First-principles data

| Crystal | Symmetry | Method | Remark | Energy of mixing from Co5Ge and Co5Si in the Cmmm structure [meV/atom] |
|---|---|---|---|---|
| Co10SiGe | C2/m | AM05 | doubtful: it includes the strain energy of another functional's geometry | 3.345 |